Calculated properties

baddeleyite (zirconium dioxide), La_Zr–Hf_Zr center, charge state -1 by r2SCAN meta-GGA (remark: such values missed their lab check, which had only other elements) => initial-state Zr 3d BE shift vs. pristine bulk (one atom, 3.1 Å from defect center) -0.26 eV, initial-state Zr 3d BE shift vs. pristine bulk (one atom, 5.1 Å from defect center) -0.29 eV
HfZrO4 in Pc, Al on Hf's site next to La on Zr's site, polar orthorhombic phase, Hf and Zr in alternate (001) planes, charge -2 by r2SCAN meta-GGA (remark: such values missed their lab check, which had only other elements) => initial-state Zr 3d BE shift vs. pristine bulk (one atom, 3.6 Å from defect center) -0.57 eV, initial-state Zr 3d BE shift vs. pristine bulk (one atom, 4.5 Å from defect center) -0.27 eV